First-principles data

Ge5SiP6 [Cm], 2D sheet, 1L by PBE0@PBE => calculated band gap Eg 3.0 eV